Simulation summary

a-InGaZnO₄ at a low density of 5.24 g/cm³, O atom (neighbours Ga at 1.77 Å (which has 4 O), Zn at 1.96 Å (4 O), Zn at 1.97 Å (4 O); 2.96 Å from the defect) at an O vacancy holding one H (charge +1; as H on metal; the missing O was bonded to 2 Ga and 1 Zn; nearest metals Ga at 1.8 Å, Zn at 2.0 Å, Ga at 2.7 Å, Zn at 3.1 Å and Zn at 3.6 Å) | r2SCAN (remark: such values missed their lab check; a learned potential made the glass; the sign means little, as η is near 1) | electric quadrupole coupling constant C_Q of the O-17 nucleus -4.59 MHz | electric-field-gradient (EFG) asymmetry η 0.96